DFT results

Within PET-MAD-S 1.6 (machine-learned potential), B2 RuSi (remark: without LO-TO splitting) is found to have a maximum zone-center phonon frequency (no LO-TO splitting) of 247 cm⁻¹.